DFT results

| formula | symmetry | case | theory | remark | result |
|---|---|---|---|---|---|
| W$_3$Ni$_2$Al$_3$ | P$\bar{6}$2m, hexagonal | - | HSE06 | - | electronic DOS in a window of about ±0.4 eV centered on the Fermi energy 0.592 states/eV per atom |
| BaSrCa2Zn4Sn4 | C2/m | - | vdW-DF3-opt1 | - | enthalpy of formation -0.58 eV/atom |
| ThIrAl | P31m, trigonal | substitutional Ru impurity at the Ir site (next to 3 Al and 6 Th), 1 in 9 | HISS | - | electronic DOS in a window of about ±0.4 eV centered on the Fermi energy 0.442 states/eV per atom |
| MgSc$_4$Al$_5$(110) | P4/mmm, tetragonal | 6.7 Å film | HSE12s | - | theoretical E$_g$ 0.00 eV |
| SbTe5 | P2/m | Sn substituting for Sb, 1 in 4 | MS-B86bl | doubtful: it includes the strain energy of another functional's geometry | ΔE$_{sub}$ -0.29 eV |
| Au4Cu4In | I4/m | - | PET-OMat-S (machine-learned potential) | doubtful: it relaxed to a cell whose proportions differ from the given one's by over 8% | bulk elastic modulus 115 GPa |
| Ta$_5$Mn$_4$Rh(110) | P4/mmm, tetragonal | 8.5 Å film | HSE12s | - | theoretical E$_g$ 0.00 eV |
| Ba$_2$SrSeO$_6$(110) | Fm$\bar{3}$m, cubic | 8.8 Å film | BLYP | doubtful: it includes the strain energy of another functional's geometry | specific surface energy 1.10 J/m² |
| Zr$_6$AuSn | Pm$\bar{3}$, cubic | substitutional Ga impurity at the Sn site, 1 in 4 | r²SCAN-L | - | electronic DOS in a window of about ±0.4 eV centered on the Fermi energy 0.884 states/eV per atom |
| Ga2Al3P5 | C2 | - | HSE03 | - | theoretical lowest direct band-gap energy E$_{dir}$ 2.638 eV |
| osmium tetrachloride | Cmmm, orthorhombic | neutral vacant Cl site (2-fold site), 30-atom cell | r²SCAN-L | - | cell spin magnetic moment 1 μB; largest local magnetic moment (spin contribution) 2.002 μB |
| BaAl$_2$Si$_2$(101) | I4/mmm, tetragonal | 4.0 Å film | HSE06 | - | IP 4.82 eV |